Calculations on Ba1 Li3 P2 in C2/m, monoclinic with r2SCAN yield a field gradient Vzz (Ba) of 4.20 ×10²¹ V/m², a field gradient's asymmetry (Ba) of 0.80, a quadrupole coupling size (Ba) of 24.0 MHz and a highest NQR line (Ba) of 13.2 MHz.
With r2SCAN, we obtain for NaCuZrTeSe2 in Cmcm a field gradient Vzz (Na) of -0.22 ×10²¹ V/m², a field gradient's asymmetry (Na) of 0.94, a quadrupole coupling size (Na) of 0.564 MHz, a highest NQR line (Na) of 0.321 MHz, a field gradient Vzz (Cu) of 0.77 ×10²¹ V/m² and a field gradient's asymmetry (Cu) of 0.97.
With r2SCAN, we obtain for BaAg2In10 in Fmmm a field gradient Vzz (Ba) of 4.06 ×10²¹ V/m², a field gradient's asymmetry (Ba) of 0.97, a quadrupole coupling size (Ba) of 23.2 MHz, a highest NQR line (Ba) of 13.3 MHz, a field gradient Vzz (Ag) of -3.61 ×10²¹ V/m² and a field gradient's asymmetry (Ag) of 0.62.
With r2SCAN, we obtain for Al1 Hf5 in Cmmm, orthorhombic a field gradient Vzz (Al) of 0.83 ×10²¹ V/m², a field gradient's asymmetry (Al) of 0.05, a quadrupole coupling size (Al) of 2.94 MHz and a highest NQR line (Al) of 0.882 MHz.
With r2SCAN+rVV10, we obtain for C14H10F4I2N6 in P21/c a field gradient Vzz (I) of 131 ×10²¹ V/m², a field gradient's asymmetry (I) of 0.04, a quadrupole coupling size (I) of 2176 MHz and a highest NQR line (I) of 653 MHz.
With r2SCAN, we obtain for ScMg3 in Pm-3m a field gradient Vzz (Sc) of 0.00 ×10²¹ V/m², a field gradient Vzz (Mg) of 0.86 ×10²¹ V/m², a field gradient's asymmetry (Mg) of 0.00, a quadrupole coupling size (Mg) of 4.13 MHz and a highest NQR line (Mg) of 1.24 MHz.
Calculations on Ir2 Mg2 Sc1 in Cmmm, orthorhombic with r2SCAN yield a field gradient Vzz (Sc) of -1.61 ×10²¹ V/m², a field gradient's asymmetry (Sc) of 0.39, a quadrupole coupling size (Sc) of 8.59 MHz, a highest NQR line (Sc) of 1.81 MHz, a field gradient Vzz (Mg) of 1.25 ×10²¹ V/m² and a field gradient's asymmetry (Mg) of 0.42.
Calculations on Hf1 In1 S2 in P3m1, trigonal with r2SCAN+rVV10 yield a field gradient Vzz (In) of 11.5 ×10²¹ V/m², a field gradient's asymmetry (In) of 0.00, a quadrupole coupling size (In) of 215 MHz, a highest NQR line (In) of 35.9 MHz, a field gradient Vzz (Hf) of -6.11 ×10²¹ V/m² and a field gradient's asymmetry (Hf) of 0.00.
Calculations on Cu1 Ni2 Pd1 in P4/mmm, tetragonal with r2SCAN yield a field gradient Vzz (Ni) of 1.86 ×10²¹ V/m², a field gradient's asymmetry (Ni) of 0.26, a quadrupole coupling size (Ni) of 7.27 MHz, a highest NQR line (Ni) of 3.67 MHz, a field gradient Vzz (Pd) of 1.22 ×10²¹ V/m² and a field gradient's asymmetry (Pd) of 0.00.
Calculations on Al2 Cu4 Sr1 in I4/mcm, tetragonal with r2SCAN yield a field gradient Vzz (Sr) of 11.7 ×10²¹ V/m², a field gradient's asymmetry (Sr) of 0.00, a quadrupole coupling size (Sr) of 86.1 MHz, a highest NQR line (Sr) of 14.3 MHz, a field gradient Vzz (Cu) of -3.00 ×10²¹ V/m² and a field gradient's asymmetry (Cu) of 0.27.
Calculations on CaMnFeGe2 in I-4m2 with r2SCAN yield a field gradient Vzz (Ca) of -0.92 ×10²¹ V/m², a field gradient's asymmetry (Ca) of 0.00, a quadrupole coupling size (Ca) of 0.904 MHz, a highest NQR line (Ca) of 0.194 MHz, a field gradient Vzz (Mn) of 0.71 ×10²¹ V/m² and a field gradient's asymmetry (Mn) of 0.00.
Calculations on Fe2Ni8Sn in C2/m with r2SCAN yield a field gradient Vzz (Fe) of -0.52 ×10²¹ V/m², a field gradient's asymmetry (Fe) of 0.73, a field gradient Vzz (Sn) of -2.81 ×10²¹ V/m² and a field gradient's asymmetry (Sn) of 0.55.
Calculations on K2 O1 Sb2 Sc2 in I4/mmm, tetragonal with r2SCAN+rVV10 yield a field gradient Vzz (K) of 0.59 ×10²¹ V/m², a field gradient's asymmetry (K) of 0.00, a quadrupole coupling size (K) of 0.861 MHz, a highest NQR line (K) of 0.430 MHz, a field gradient Vzz (Sc) of -1.98 ×10²¹ V/m² and a field gradient's asymmetry (Sc) of 0.91.
With r2SCAN+rVV10, we obtain for Ge1 Sb2 Te1 Y4 in P2/m, monoclinic a field gradient Vzz (Ge) of -0.88 ×10²¹ V/m², a field gradient's asymmetry (Ge) of 0.06, a quadrupole coupling size (Ge) of 4.17 MHz, a highest NQR line (Ge) of 0.695 MHz, a field gradient Vzz (Te) of -3.63 ×10²¹ V/m² and a field gradient's asymmetry (Te) of 0.32.
Calculations on Y4ScAl2 in R-3m with r2SCAN yield a field gradient Vzz (Sc) of -0.27 ×10²¹ V/m², a field gradient's asymmetry (Sc) of 0.00, a quadrupole coupling size (Sc) of 1.46 MHz, a highest NQR line (Sc) of 0.312 MHz, a field gradient Vzz (Al) of 0.06 ×10²¹ V/m² and a field gradient's asymmetry (Al) of 0.00.
Calculations on Ca1 Li3 N3 Re1 in R-3, rhombohedral with r2SCAN yield a field gradient Vzz (N) of -2.15 ×10²¹ V/m², a field gradient's asymmetry (N) of 0.77, a quadrupole coupling size (N) of 1.06 MHz and a highest NQR line (N) of 1.00 MHz.